{"compound": "Re1 Si1 Ta1", "space_group": "P-62m, no. 189", "system": "(11-21) surface", "method": "r²SCAN", "surface energy γ [J m⁻²]": 2.07}
{"compound": "Cu17 Sc2", "space_group": "R-3m, no. 166", "system": "(10-14) surface", "method": "r²SCAN", "surface energy γ [J m⁻²]": 1.64}